Calculated properties

formula  symmetry  case  functional  remark  result  measured
Mg2Ni4SnSb  P4/mmm  -  DFT-r2SCAN  -  volumetric mass density 7.63 g/cm³; cohesive energy per atom 3.70 eV atom⁻¹; density of states at the Fermi level 0.437 per eV per atom  -
ordered BeTe0.5Se0.5  Pna21  -  DD-RSH-CAM with spin-orbit coupling  -  theoretical minimum direct energy gap less the fundamental gap with the dielectric-dependent range-separated hybrid DD-RSH-CAM 0.02 eV  -
YGa3(BO3)3(OH)3  R3  -  DFT-r2SCAN  -  G 50 GPa; Young's modulus 136 GPa  -
IrPS  P213  (100) surface  r2SCAN+rVV10  -  IP 5.28 eV  -
ZrNb7  Im-3m  -  anisotropic Eliashberg theory in PBEsol  -  anisotropic Eliashberg Tc 16.8 K  -
Sr2YO3  Immm  -  r2SCAN+rVV10  -  total magnetic moment per atom 0.00 Bohr magnetons per atom  -
ordered W0.5Mo0.5TeSe  P-6m2  (10-13) slab  r2SCAN+rVV10  may be polar  surface energy γ 0.96 J/m2  -
MnAg3  P4/nmm  -  DFT-r2SCAN  -  E_form 0.03 eV atom⁻¹  -
Li3MgGeP3  C2221  NSP calculation  DFT-r2SCAN  -  E_form -0.61 eV atom⁻¹  -
CsPt9AgGeAs2  Amm2  -  phonons alone in r2SCAN, at 300 K  -  r2SCAN electron mean free path at 300 K 7.4 nm  -
Sr2ZnSbO6  Fm-3m  -  DFT-r2SCAN  -  total magnetic moment per atom 0.10 Bohr magnetons per atom  -
TiW3C3  Pm-3m  -  DFT-r2SCAN  -  volumetric mass density 13.48 g/cm³; cohesive energy per atom 7.60 eV atom⁻¹; density of states at the Fermi level 0.366 per eV per atom  -
ScInSe2  R-3m  temperature: 600, bands: hse06, carriers: holes, doping: 19  perturbation theory (r2SCAN)  -  high-frequency dielectric constant used as input to AMSET 10.8  -
ScTiN2  Fd-3m  -  DFT-r2SCAN  -  G 194 GPa; Young's modulus 465 GPa  -
C2H2B3N3  R3m  -  r2SCAN+rVV10  -  E_form -0.89 eV atom⁻¹  -
Sc2TiN3  P-3m1  -  DFT-r2SCAN  -  G 186 GPa; Young's modulus 444 GPa  -
CaAl2Si2As2  R-3m  -  DFT-r2SCAN  -  volumetric mass density 3.20 g/cm³; decomposition energy ΔEd (compound minus competing phases) 10 meV/atom; cohesive energy per atom 4.08 eV atom⁻¹  -
CdAlAsSe  P3m1  -  DFT-r2SCAN  -  E_form -0.68 eV atom⁻¹  -
MnCo3  I4/mmm  -  DFT-r2SCAN  -  G 104 GPa; Young's modulus 262 GPa  -
Hf2Zr2AsN4Br2  R-3m  -  r2SCAN+D4  -  volumetric mass density 7.32 g/cm³; decomposition energy ΔEd (compound minus competing phases) 46 meV/atom; density of states at the Fermi level 0.12 per eV per atom  -
ordered Ga0.5Al1.5O3  R3  temperature: 300, grain: 20  DFT-r2SCAN  -  κL along c at 300 K (r2SCAN-BTE) 19.59 W m-1 K-1  -
Mo2CrB6P12  P-62m  -  DFT-HSE06  -  volume 13.1 Å³/atom  -
V4P7  P-42m  -  DFT-r2SCAN  the magnetic order is undecided  total magnetic moment per atom 0.00 Bohr magnetons per atom  -
PrMoN3  I41  -  DFT-HSE06  4f levels left out  theoretical VBM–CBM gap 1.62 eV  -
V2B2C  R-3m  -  isotropic Eliashberg theory in r2SCAN  -  isotropic Eliashberg Tc (r2SCAN) 19.8 K  -
AuCu3-type YIn3  -  (110) slab  DFT-r2SCAN  -  surface energy γ 0.85 J/m2  -
clinopyroxene ZnSiO3  -  -  DFT-r2SCAN  -  volumetric mass density 4.24 g/cm³; decomposition energy ΔEd (compound minus competing phases) 28 meV/atom; cohesive energy per atom 5.40 eV atom⁻¹  ZnSiO3 (amorphous): density = 3.86 g/cm³ (glass)
Co3RuB5  P-1  -  DFT-r2SCAN  -  volumetric mass density 7.68 g/cm³; decomposition energy ΔEd (compound minus competing phases) 158 meV/atom; cohesive energy per atom 5.85 eV atom⁻¹; density of states at the Fermi level 0.39 per eV per atom  -
KFeS2  C2/m  -  DFT-HSE06  -  theoretical VBM–CBM gap 2.46 eV  KFeS2 (C2/c): band gap = 0.35 eV
Li3AuZnGaAs3  C2221  -  DFT-r2SCAN  -  E_form -0.55 eV atom⁻¹  -
Gd5Sc3O12  P-1  -  r2SCAN, with HSE06's ε∞  -  highest phonon frequency at Γ with the non-analytical term correction 683 cm⁻¹  -
BaCr5S8  C2/m  -  DFT-r2SCAN  -  E_form -1.23 eV atom⁻¹  -